Computed values

| crystal | space group | case | functional | remark | result |
|---|---|---|---|---|---|
| CoSi2 | Fm-3m | free-standing 1.13 nm thick (110) film, 6 atomic layers, with 5 Cl atoms/nm² adsorbed in an ordered layer on the top face, 300 K, current along [001] | RPBE on rescaled r2SCAN geometries | not checked against measurements | ballistic-limit G/W (chemical potential shift Δμ = -0.2 eV) 5.25 G₀/nm; ballistic-limit G/W (chemical potential shift Δμ = -0.1 eV) 5.21 G₀/nm; ballistic-limit G/W (chemical potential shift Δμ = +0.1 eV) 4.85 G₀/nm; ballistic-limit G/W (chemical potential shift Δμ = +0.2 eV) 5.38 G₀/nm |
| OsSi | Pm-3m, no. 221 | unsupported 1.87-nm-thick nanosheet with (110) faces, made, 9 atomic layers, 300 K, current along [1-10] | RPBE on rescaled r2SCAN geometries | not checked against measurements | ballistic-limit G/W (chemical potential shift Δμ = -0.2 eV) 15.2 G₀/nm; ballistic-limit G/W (chemical potential shift Δμ = -0.1 eV) 13.5 G₀/nm; ballistic-limit G/W (chemical potential shift Δμ = +0.1 eV) 10.0 G₀/nm; ballistic-limit G/W (chemical potential shift Δμ = +0.2 eV) 9.39 G₀/nm |
| WC | P-6m2, no. 187 | unsupported 1.28-nm-thick nanosheet with (0001) faces, made, 9 atomic layers, both faces W-terminated, with 6.8 H atoms/nm² adsorbed in an ordered layer on the top face, 300 K, current along [11-20] | RPBE on rescaled r2SCAN geometries | not checked against measurements | ballistic conductance divided by width (Gb/W) 6.42 G₀/nm; ballistic electrical conductance divided by cross-section area 0.386 ×10¹⁵ S/m²; ratio of ballistic conductance per cross-sectional area to that of the bulk 1.41; bulk-normalized conductivity (CRTA, same τ as bulk) 1.17; fraction of the adsorbate-free film's ballistic conductance along the same lattice direction 0.964 |
| AuAl2 | Fm-3m | free-standing 1.7 nm thick (100) film, 11 atomic layers, both faces Al-terminated, 300 K, current along [001] | PBEsol + non-self-consistent spin-orbit coupling on rescaled r2SCAN geometries | not checked against measurements | ballistic conductance divided by width (Gb/W) 14.4 G₀/nm; ballistic electrical conductance divided by cross-section area 0.657 ×10¹⁵ S/m²; ratio of ballistic conductance per cross-sectional area to that of the bulk 0.993; bulk-normalized conductivity (CRTA, same τ as bulk) 0.684 |
| NbSi2 | P6222 | free-standing 1.2 nm thick (10-10) film, 17 atomic layers, both faces Si-terminated and cut 0.66 Å above the next Si layer, 300 K, current along [1-210] | PBEsol on rescaled r2SCAN geometries | not checked against measurements | ballistic conductance divided by width (Gb/W) 3.33 G₀/nm; ballistic electrical conductance divided by cross-section area 0.215 ×10¹⁵ S/m²; ratio of ballistic conductance per cross-sectional area to that of the bulk 0.598; bulk-normalized conductivity (CRTA, same τ as bulk) 0.275 |
| Ag | Fm-3m, no. 225 | unsupported 1.19-nm-thick nanosheet with (111) faces, made, 5 atomic layers, with 6.9 H atoms/nm² adsorbed in an ordered layer on the top face, 300 K, current along [10-1] | r2SCAN | not checked against measurements; the adsorbed layer is unstable against desorbing as molecules | ballistic-limit G/W (chemical potential shift Δμ = -0.2 eV) 9.16 G₀/nm; ballistic-limit G/W (chemical potential shift Δμ = -0.1 eV) 8.64 G₀/nm; ballistic-limit G/W (chemical potential shift Δμ = +0.1 eV) 8.61 G₀/nm; ballistic-limit G/W (chemical potential shift Δμ = +0.2 eV) 8.79 G₀/nm |
| Co | Fm-3m | free-standing 2.94 nm thick (100) film, 17 atomic layers, 300 K, current along [011] | PBEsol | not checked against measurements; a lower magnetic state may have been missed | ballistic conductance divided by width (Gb/W) 54.9 G₀/nm; ballistic electrical conductance divided by cross-section area 1.44 ×10¹⁵ S/m²; ratio of ballistic conductance per cross-sectional area to that of the bulk 0.869; bulk-normalized conductivity (CRTA, same τ as bulk) 0.837; percentage of ballistic conductance carried by majority-spin electrons 36 % |
| HfN | Fm-3m, no. 225 | unsupported 0.23-nm-thick nanosheet with (100) faces, made, 1 atomic layer, 300 K, current along [001] | PBEsol + non-self-consistent spin-orbit coupling on rescaled r2SCAN geometries | not checked against measurements; functionals differ widely on its moments | ballistic conductance divided by width (Gb/W) 4.10 G₀/nm; ballistic electrical conductance divided by cross-section area 1.42 ×10¹⁵ S/m²; ratio of ballistic conductance per cross-sectional area to that of the bulk 1.35; bulk-normalized conductivity (CRTA, same τ as bulk) 0.668 |
| Ru2Al3 | I4/mmm | free-standing 0.87 nm thick (110) film, 4 atomic layers, 300 K, current along [1-1-1] | RPBE on rescaled r2SCAN geometries | not checked against measurements | ballistic conductance divided by width (Gb/W) 4.97 G₀/nm; ballistic electrical conductance divided by cross-section area 0.437 ×10¹⁵ S/m²; ratio of ballistic conductance per cross-sectional area to that of the bulk 1.36; bulk-normalized conductivity (CRTA, same τ as bulk) 1.09 |
| Al3Hf | I4/mmm, no. 139 | unsupported 0.45-nm-thick nanosheet with (101) faces, made, D022 structure, 5 atomic layers, both faces Al-terminated and cut 0.90 Å above the next Al layer, 300 K, current along [1-1-1] | PBEsol on rescaled r2SCAN geometries | not checked against measurements | ballistic conductance divided by width (Gb/W) 4.32 G₀/nm; ballistic electrical conductance divided by cross-section area 0.749 ×10¹⁵ S/m²; ratio of ballistic conductance per cross-sectional area to that of the bulk 1.54; bulk-normalized conductivity (CRTA, same τ as bulk) 1.31 |
| NbAs | I41md, no. 109 | unsupported 0.68-nm-thick nanosheet with (112) faces, made, 6 atomic layers, unlike faces with the top one Nb-terminated, with 3.2 H atoms/nm² adsorbed in an ordered layer on the top face, 300 K, current along [11-1] | RPBE on rescaled r2SCAN geometries | not checked against measurements; functionals differ widely on its moments; very sensitive to the Fermi level | ballistic-limit G/W (chemical potential shift Δμ = -0.2 eV) 1.63 G₀/nm; ballistic-limit G/W (chemical potential shift Δμ = -0.1 eV) 1.34 G₀/nm; ballistic-limit G/W (chemical potential shift Δμ = +0.1 eV) 1.67 G₀/nm; ballistic-limit G/W (chemical potential shift Δμ = +0.2 eV) 2.54 G₀/nm |
| TaSi2 | P6222 | free-standing 0.37 nm thick (10-10) film, 5 atomic layers, both faces Si-terminated and cut 0.66 Å above the next Si layer, 300 K, current along [0001] | PBEsol + non-self-consistent spin-orbit coupling on rescaled r2SCAN geometries | not checked against measurements | ballistic-limit G/W (chemical potential shift Δμ = -0.2 eV) 2.00 G₀/nm; ballistic-limit G/W (chemical potential shift Δμ = -0.1 eV) 1.95 G₀/nm; ballistic-limit G/W (chemical potential shift Δμ = +0.1 eV) 2.01 G₀/nm; ballistic-limit G/W (chemical potential shift Δμ = +0.2 eV) 1.79 G₀/nm |
| Nb | Im-3m | free-standing 1.82 nm thick (111) film, 19 atomic layers, 300 K, current along [10-1] | r2SCAN | not checked against measurements; magnetic here, unlike the bulk, perhaps spuriously; functionals differ widely on its moments | ballistic-limit G/W (chemical potential shift Δμ = -0.2 eV) 19.0 G₀/nm; ballistic-limit G/W (chemical potential shift Δμ = -0.1 eV) 16.5 G₀/nm; ballistic-limit G/W (chemical potential shift Δμ = +0.1 eV) 13.8 G₀/nm; ballistic-limit G/W (chemical potential shift Δμ = +0.2 eV) 12.5 G₀/nm |
| Ni2Al3 | P-3m1, no. 164 | unsupported 1.11-nm-thick nanosheet with (10-10) faces, made, 10 atomic layers, both faces Al-terminated, 300 K, current along [1-210] | RPBE on rescaled r2SCAN geometries | not checked against measurements | ballistic-limit G/W (chemical potential shift Δμ = -0.2 eV) 7.36 G₀/nm; ballistic-limit G/W (chemical potential shift Δμ = -0.1 eV) 6.83 G₀/nm; ballistic-limit G/W (chemical potential shift Δμ = +0.1 eV) 7.01 G₀/nm; ballistic-limit G/W (chemical potential shift Δμ = +0.2 eV) 8.29 G₀/nm |
| CuAl2 | I4/mcm | free-standing 0.75 nm thick (101) film, 12 atomic layers, both faces Al-terminated and cut 0.34 Å above the next Cu layer, with 4.3 F atoms/nm² adsorbed in an ordered layer on the top face, 300 K, current along [010] | PBEsol on rescaled r2SCAN geometries | not checked against measurements | ballistic-limit G/W (chemical potential shift Δμ = -0.2 eV) 5.95 G₀/nm; ballistic-limit G/W (chemical potential shift Δμ = -0.1 eV) 6.18 G₀/nm; ballistic-limit G/W (chemical potential shift Δμ = +0.1 eV) 6.01 G₀/nm; ballistic-limit G/W (chemical potential shift Δμ = +0.2 eV) 5.70 G₀/nm |
| W2N | I41/amd, no. 141 | unsupported 0.39-nm-thick nanosheet with (001) faces, made, 6 atomic layers, both faces W-terminated and cut 0.14 Å above the next N layer, 300 K, current along the more conductive in-plane <100> axis | PBEsol + non-self-consistent spin-orbit coupling on rescaled r2SCAN geometries | not checked against measurements | ballistic-limit G/W (chemical potential shift Δμ = -0.2 eV) 3.44 G₀/nm; ballistic-limit G/W (chemical potential shift Δμ = -0.1 eV) 3.39 G₀/nm; ballistic-limit G/W (chemical potential shift Δμ = +0.1 eV) 5.45 G₀/nm; ballistic-limit G/W (chemical potential shift Δμ = +0.2 eV) 5.81 G₀/nm |
| MoP | P-6m2, no. 187 | unsupported 1.11-nm-thick nanosheet with (0001) faces, made, 7 atomic layers, both faces Mo-terminated, with 5.5 Cl atoms/nm² adsorbed in an ordered layer on the top face, 300 K, current along [1-100] | PBEsol on rescaled r2SCAN geometries | not checked against measurements; the adsorbed atoms are so close that they probably repel and overlap | ballistic conductance divided by width (Gb/W) 9.74 G₀/nm; ballistic electrical conductance divided by cross-section area 0.683 ×10¹⁵ S/m²; ratio of ballistic conductance per cross-sectional area to that of the bulk 1.10; bulk-normalized conductivity (CRTA, same τ as bulk) 0.504; fraction of the adsorbate-free film's ballistic conductance along the same lattice direction 0.981 |
| RuAl | Pm-3m, no. 221 | unsupported 1.12-nm-thick nanosheet with (111) faces, made, 13 atomic layers, both faces Al-terminated, with 6.5 O atoms/nm² adsorbed in an ordered layer on the top face, 300 K, current along [1-21] | RPBE on rescaled r2SCAN geometries | not checked against measurements | ballistic conductance divided by width (Gb/W) 7.83 G₀/nm; ballistic electrical conductance divided by cross-section area 0.535 ×10¹⁵ S/m²; ratio of ballistic conductance per cross-sectional area to that of the bulk 0.402; bulk-normalized conductivity (CRTA, same τ as bulk) 0.147; fraction of the adsorbate-free film's ballistic conductance along the same lattice direction 0.778 |
| VSi2 | P6222, no. 180 | unsupported 1.48-nm-thick nanosheet with (0001) faces, made, 7 atomic layers, 300 K, current along [10-10] | r2SCAN | not checked against measurements; magnetic here, unlike the bulk, perhaps spuriously | ballistic-limit G/W (chemical potential shift Δμ = -0.2 eV) 4.79 G₀/nm; ballistic-limit G/W (chemical potential shift Δμ = -0.1 eV) 5.40 G₀/nm; ballistic-limit G/W (chemical potential shift Δμ = +0.1 eV) 5.27 G₀/nm; ballistic-limit G/W (chemical potential shift Δμ = +0.2 eV) 5.96 G₀/nm |
| MoSi2 | I4/mmm | free-standing 2.94 nm thick (110) film, 13 atomic layers, with 5.6 N atoms/nm² adsorbed in an ordered layer on the top face, 300 K, current along [1-10] | RPBE on rescaled r2SCAN geometries | not checked against measurements | ballistic-limit G/W (chemical potential shift Δμ = -0.2 eV) 5.70 G₀/nm; ballistic-limit G/W (chemical potential shift Δμ = -0.1 eV) 4.64 G₀/nm; ballistic-limit G/W (chemical potential shift Δμ = +0.1 eV) 7.83 G₀/nm; ballistic-limit G/W (chemical potential shift Δμ = +0.2 eV) 7.95 G₀/nm |
| Al3Ti | I4/mmm, no. 139 | unsupported 1.83-nm-thick nanosheet with (112) faces, made, D022 structure, 8 atomic layers, 300 K, current along [1-10] | r2SCAN | not checked against measurements; magnetic here, unlike the bulk, perhaps spuriously; functionals differ widely on its moments | ballistic-limit G/W (chemical potential shift Δμ = -0.2 eV) 7.61 G₀/nm; ballistic-limit G/W (chemical potential shift Δμ = -0.1 eV) 7.89 G₀/nm; ballistic-limit G/W (chemical potential shift Δμ = +0.1 eV) 6.75 G₀/nm; ballistic-limit G/W (chemical potential shift Δμ = +0.2 eV) 6.32 G₀/nm |
| TaC | Fm-3m | free-standing 0.89 nm thick (100) film, 4 atomic layers, 300 K, current along [011] | RPBE on rescaled r2SCAN geometries | not checked against measurements | ballistic conductance divided by width (Gb/W) 11.6 G₀/nm; ballistic electrical conductance divided by cross-section area 0.997 ×10¹⁵ S/m²; ratio of ballistic conductance per cross-sectional area to that of the bulk 0.942; bulk-normalized conductivity (CRTA, same τ as bulk) 0.823 |
| NbP | I41md, no. 109 | unsupported 0.66-nm-thick nanosheet with (112) faces, made, 6 atomic layers, unlike faces with the top one Nb-terminated, with 3.4 F atoms/nm² adsorbed in an ordered layer on the top face, 300 K, current along [11-1] | PBEsol on rescaled r2SCAN geometries | not checked against measurements; functionals differ widely on its moments | ballistic conductance divided by width (Gb/W) 2.53 G₀/nm; ballistic electrical conductance divided by cross-section area 0.301 ×10¹⁵ S/m²; ratio of ballistic conductance per cross-sectional area to that of the bulk 7.84; bulk-normalized conductivity (CRTA, same τ as bulk) 4.45; fraction of the adsorbate-free film's ballistic conductance along the same lattice direction 0.743 |
| Pd2Al3 | P-3m1 | free-standing 1.9 nm thick (10-10) film, 16 atomic layers, both faces Al-terminated, 300 K, current along [1-210] | r2SCAN | not checked against measurements | ballistic conductance divided by width (Gb/W) 11.3 G₀/nm; ballistic electrical conductance divided by cross-section area 0.462 ×10¹⁵ S/m²; ratio of ballistic conductance per cross-sectional area to that of the bulk 0.858; bulk-normalized conductivity (CRTA, same τ as bulk) 0.743 |